First-principles data

## Cl2 H1 Tl1 (I4/mcm, no. 140)
DD-RSH-CAM with spin-orbit coupling results
theoretical DD-RSH-CAM minimum direct gap minus fundamental gap: 0.00 eV

## TeO2 (Fdd2)
DD-RSH-CAM with spin-orbit coupling results
theoretical DD-RSH-CAM minimum direct gap minus fundamental gap: 0.58 eV

## cesium lithium aluminum phosphide Cs$_{2}$LiAlP$_{2}$ (Ibam, no. 72)
DD-RSH-CAM with spin-orbit coupling results
theoretical DD-RSH-CAM minimum direct gap minus fundamental gap: 0.18 eV

## Bi1 Cl2 S1 Tl1 (Pnma, no. 62)
DD-RSH-CAM with spin-orbit coupling results
theoretical DD-RSH-CAM minimum direct gap minus fundamental gap: 0.19 eV

## scandium oxyiodide (Pmmn, no. 59)
DD-RSH-CAM with spin-orbit coupling results
theoretical DD-RSH-CAM minimum direct gap minus fundamental gap: 0.05 eV

## CdI2-type silicon(IV) sulfide
DD-RSH-CAM results
theoretical DD-RSH-CAM minimum direct gap minus fundamental gap: 0.65 eV

## cesium silver telluride CsAgTe (P6$_{3}$/mmc, no. 194)
DD-RSH-CAM with spin-orbit coupling results
theoretical DD-RSH-CAM minimum direct gap minus fundamental gap: 0.00 eV

## barium dibromide (P$\bar{6}$, no. 174)
DD-RSH-CAM with spin-orbit coupling results
theoretical DD-RSH-CAM minimum direct gap minus fundamental gap: 0.00 eV

## HgAlS2 (Amm2)
DD-RSH-CAM with spin-orbit coupling results
theoretical DD-RSH-CAM minimum direct gap minus fundamental gap: 0.66 eV

## cotunnite (PbCl2) (Pnma)
DD-RSH-CAM with spin-orbit coupling results
theoretical DD-RSH-CAM minimum direct gap minus fundamental gap: 0.19 eV

## LiCaSb (F-43m)
DD-RSH-CAM with spin-orbit coupling results
theoretical DD-RSH-CAM minimum direct gap minus fundamental gap: 0.60 eV

## ε-gallium monoselenide
DD-RSH-CAM with spin-orbit coupling results
theoretical DD-RSH-CAM minimum direct gap minus fundamental gap: 0.05 eV